## Zn2CdSe3 in P3m1, pressure: 4.5 GPa
DFT-HSE06 results
lowest q = 0 optical phonon frequency ν_opt (minus sign if imaginary): 33.07 cm⁻¹

## W3Ti2 in R-3m, +1% equibiaxial strain in (0001)
DFT-r2SCAN results
lowest q = 0 optical phonon frequency ν_opt (minus sign if imaginary): 146.3 cm⁻¹